Simulation summary

- the product complex of the gas-phase silylation WOF4 + Si2Cl6 → WO(SiCl3)F3 + SiCl3F, singlet: ωB97X-D3(BJ) entropy change from the isolated reactants at 298 K and 1 bar -150.1 J/(mol K), Hirshfeld charge of the first reactant fragment -0.14 e
- wurtzite InN in P63mc, Ti on In's site, charge +1: PBEsol (partly with r²SCAN force constants) + T-matrix (remark: not checked against measurements; the defect's scattering is probably a little low; a charged defect's resonance can depend on the cell's size; from a small supercell, whose images affect the defect strongly; the host's gap nearly or wholly closes in this functional) first (lowest) phonon-scattering resonance frequency, from phase shifts, whether sharp or broad 4.7 THz
- short-circuited Au/PbZr0.5Ti0.5O3/Au heterostructure (tetragonal P4mm film, all layers (001)-oriented), 16 cation planes thick, ending in (Zr,Ti)O2 below and PbO above, ordered alloy, fcc Au strained to fit the film, abrupt single-domain model, polarized toward the top interface: HSE06 band edges on the r²SCAN+rVV10 line-up (remark: this method missed its lab check; sensitive to the k-mesh) electron SBH at the interface on the tail side of the polarization vector 2.28 eV, conduction-band offset from the electrode Fermi level (P toward the interface) 1.18 eV, Φp (P pointing away from the interface) 1.27 eV, hole barrier height for polarization directed toward the interface 2.37 eV
- W in Im-3m, ordered alloy with Hf on 1 of 16 W sites, neutral W15Hf cell of symmetry Pm-3m, in tension along [100], other stresses relaxed: r2SCAN true tensile stress at 1% strain 4.18 GPa, true tensile stress at 2.5% strain 9.88 GPa, true tensile stress at 5% strain 17.7 GPa, true tensile stress at 7.5% strain 23.5 GPa, true tensile stress at 10% strain 27.6 GPa, true tensile stress at 12.5% strain 30.4 GPa
- Si4O5N2 on Si(001), Si atom (bonded to 1 H at 1.58 Å, 1 O at 1.66 Å, 1 F at 1.70 Å and 2 Si at 2.34 to 2.39 Å; bonded to the added F; 0.9 Å into the Si from the interface) at a regular Si-Si bond with added F (charge -1; 1.0 Å into the Si from the interface) in a stack: PBEsol ΔSCF on HSE06 geometries (remark: atoms' shifts narrowly missed their lab check; one small model of the interface; atoms move off their sites; a bond of the stack has broken; the frozen core made Si's shifts 12% too large in test molecules) ΔEB(Si 2p) referenced to the mean EB inside the Si without the defect 0.50 eV, Si 2p core-level shift in the initial-state approximation, relative to the average for atoms inside the silicon in the absence of the defect -0.08 eV, final-state shift ΔEFS(Si 2p) from the mean line inside defect-free Si 0.58 eV
- clean Rh(111) surface, band of the C-H stretch of CH bonded to two C and Rh (the lower in wavenumber of 2 such; one mode per cell) at the reacting site before the step C5H5* + H* → CpH (earlier: CpH dissociates at a bond to H), cell area 1.0 nm²: PBEsol (remark: such values missed their lab check in r2SCAN+rVV10) wave number (harmonic) 3050 1/cm
- initially bare VN(100), after replacing 3.0 N per nm² by 3 Cl each, 0.67 nm² cell: r²SCAN+rVV10 (remark: a rebuilt layer, which a real surface needn't reach; its electronic state is in doubt) mean QTAIM (Bader) atomic charge of added Cl bonded to 2 V -0.62 e, r(Cl-V), average bond length for added Cl atoms bonded to 2 V 2.396 angstrom
- gas-phase ligand exchange Sc(Me-amd)Cp2 + SiH2Cl2 → ScCp2Cl + SiH2ClN(C(CH3)(NCH3))(CH3), Me-amd: N,N'-dimethylacetamidinate: PBE0-D3(BJ)//ωB97X-D3(BJ) (remark: not checked against measurements) H(products) − H(reactants) at 298 K -9.4 kJ mol⁻¹
- the aqueous cleavage of the Si-O bond of SiF3-OSiH3 (a cluster model of SiO2) by HF, 2 further explicit waters, etchant at 1 mol/L, associative path: ωB97M-V/SMD//B3LYP-D4 (remark: this method missed its lab check) electronic energy of the exit-channel complex relative to the separated-reactant asymptote -60.2 kJ mol⁻¹
- single Al adatom on clean α-Al2O3(0001): r²SCAN+rVV10 (remark: this method missed its lab check on barriers) Ea for hopping along the fast-diffusion direction 0.877 eV
- ZrSiO4 in I41/amd, Rh on Zr's site: r²SCAN with HSE06 band edges (remark: less sure for a partly filled d or f shell; the host's gap may be too narrow) double acceptor level (−/2−) above Ev 4.27 eV, double acceptor level (−/2−) below Ec 2.18 eV
- monoclinic HfO2 in No. 14, S_{O}-W_{Hf} pair, charge 0, spin 1, on the O site with 3 Hf at a mean 2.08 Å, about C1 symmetry, nucleus: Hf with 7 O at 2.04 to 2.23 Å, 3.49 Å from the atom with the most spin: DD-PBE0 on HSE06 geometries N↑ − N↓ in the atom's Voronoi cell 0.003 electrons
- bare NiAl(110) + 4.3 Cl/nm², recoil ejection of Cl from the surface, kick along the outward normal to the Cl atom, which has 1 Cl-Ni and 1 Cl-Al bonds to the surface and is outermost, 0.92 nm² cell at 0 K, one trajectory after a recoil of 4.006 eV: r²SCAN molecular dynamics ΔE_pot(t = 13.01 fs) 0.69 eV, ΔE_pot(t = 24.18 fs) 1.38 eV, ΔE_pot(t = 39.81 fs) 2.08 eV, ΔE_pot(t = 55.18 fs) 2.56 eV, ΔE_pot(t = 76.79 fs) 2.94 eV, ΔE_pot(t = 100.16 fs) 3.01 eV
- nitrided SiO2 on the (0001) and (000-1) faces of 4H-SiC, Si atom (bonded to 4 O at 1.59 to 1.66 Å; 2.4 Å from the defect's centre; 3.1 Å into the amorphous SiO2 from the interface at the C face (000-1) of 4H-SiC) at an O vacancy (charge +1; spin moment 1 μB; 5.4 Å into the amorphous SiO2 from the interface at the C face (000-1) of 4H-SiC) in a stack: PBEsol ΔSCF on HSE06 geometries (remark: atoms' shifts narrowly missed their lab check; one small model of the interface; the carrier is trapped on other atoms nearby; the frozen core made Si's shifts 12% too large in test molecules) Si 2p ΔBE, initial-state part (with defect minus without, same atom) 0.14 eV, Si 2p chemical shift due to final-state effects, relative to the same atom in the defect-free system -0.08 eV
- As dangling-bond defect (Ga2In back-bonded) in the near-interface region of the Al2O3/In0.5Ga0.5As(110) stack, 1.1 Å into the In0.5Ga0.5As from interface 2, the lower (110) face of In0.5Ga0.5As against Al2O3, total charge 0, reaction: As-H → bare As + H in a nearby bond: RPBE + transition-state theory with a kT/h prefactor (remark: one path at one site in one model; the products have a lower arrangement; not checked against measurements) log10 of the backward rate constant in s⁻¹, including ZPE correction, at 125 °C 10.5, log10 of the backward rate constant in s⁻¹, including ZPE correction, at 400 °C 11.7
- alpha-cristobalite SiO2 (101) surface carrying 4.9 × 10¹⁴ single silanols/cm², band of the antisymmetric Hf-Cl stretch of Cl bonded to Hf (one mode per cell) at the reacting site before the step O-HfCl3* + MeOH → O-HfCl2(OMe)* + HCl (earlier: HfCl4 binds at O-H and loses Cl as HCl), cell area 1.6 nm²: r²SCAN+rVV10 (remark: not checked against measurements; less sure, as it couples to atoms that were held) IR intensity per cell from the dynamic dipole normal to the surface 5.5 km/mol
- N on O's site with added H near the interface of amorphous Al2O3 on β-Ga2O3(-201), distance into β-Ga2O3 from interface 1: 1.1 Å: HSE06 (remark: one site in one model; the passivant doesn't stay bonded at the defect; its depth differs with its charge) total spin magnetization in charge state +1 1 Bohr magnetons, Hirshfeld spin moment of the N atom carrying the most spin, charge state +1 0.78 Bohr magnetons
- Si–O cleavage reaction SiF3–OHf(OH)3 + F⁻ in water (hafnium silicate cluster model), 1 M etchant, 3 more waters treated explicitly, associative channel: ωB97M-V/SMD//B3LYP-D4 (remark: this method missed its lab check; includes the metal's uptake of water; the metal may hold too few waters; forms with a further bridge, which can be much lower, were left out) ΔE(IM3, adduct) relative to separated reactants -162.6 kJ mol⁻¹, E_elec rel. to isolated reactants (TS4, Si-O breaking) -119.7 kJ mol⁻¹, electronic energy of the exit-channel complex relative to the separated-reactant asymptote -133.8 kJ mol⁻¹
- amorphous In-Ga-Zn-O (In:Ga:Zn = 1:1:4), O atom (bonded to 3 Zn; to 1 In and 3 Zn without the defect; 2.67 Å from the defect) at interstitial H (charge -1; as a hydroxyl; nearest metals Zn at 2.5 Å, Zn at 2.5 Å, In at 2.7 Å, Zn at 2.7 Å and Zn at 2.8 Å): r2SCAN (remark: such values missed their lab check; a learned potential made the glass; metals trap two of the electrons, and in HSE06 such forms are almost never as stable as charge +1; includes a lasting rearrangement of the glass) ¹⁷O NMR quadrupolar coupling parameter C_Q 3.14 MHz, electric field gradient asymmetry parameter 0.40
- zinc-blende GaAs in F-43m, Ir on Ga's site, charge +1, spin 1/2, about C3v symmetry, nucleus: Ga with 4 As at 2.44 to 2.48 Å, 4.08 Å from the atom with the most spin, mean of 3 alike: DD-PBE0 on HSE06 geometries (remark: sensitive to the k-mesh; rough, as it's sensitive to the k-mesh; the isotropic part lacks core polarization) A_iso(⁶⁹Ga) 144 MHz, anisotropic part (A∥ − a_iso)/2 of the ⁶⁹Ga hyperfine interaction 8.49 MHz
- cation-codoped polar orthorhombic HfO2 containing Al (3.12% of cation sites) and V (3.12% of cation sites), fully relaxed, single Hf30AlVO64 SQS: HSE06 on r²SCAN+rVV10 geometries (remark: not checked against measurements) computed Eg (counting any defect levels) 3.0 eV
- rhombohedral Bi2Te3 in R-3m, interstitial O: DD-RSH-CAM (remark: a lower state may be missing; spin-orbit coupling matters here, and is left out; a charge may not be stable; this method missed its lab check) transition level (0/2−) above Ev 0.44 eV, transition level (0/2−) below Ec 0.25 eV
- reaction SiH3Cl* → SiH2Cl* + H* on Si-terminated MnP-type RhSi(011) (axes b < a < c) precovered with 4.4 PF3 per nm², surface cell area 1.58 nm²: harmonic transition-state theory on r²SCAN+rVV10//rev-vdW-DF2 (remark: the same calculation in rev-vdW-DF2 missed its lab check on clean surfaces' barriers) log₁₀(k_−1/s⁻¹), reverse step, per site with θ = 1 for each reacting adsorbate, T = 300 °C 6.7
- amorphous In-Ga-Zn-O (In:Ga:Zn = 3:1:1), O atom (bonded to 3 In and 1 Ga; 2.88 Å from the defect) at an O vacancy (charge 0; the missing O was bonded to 3 In; nearest metals In at 1.7 Å, In at 1.9 Å, In at 2.0 Å, In at 3.6 Å and Zn at 3.7 Å): r2SCAN (remark: such values missed their lab check; a learned potential made the glass) ¹⁷O NMR quadrupolar coupling parameter C_Q 3.52 MHz, electric field gradient asymmetry parameter 0.30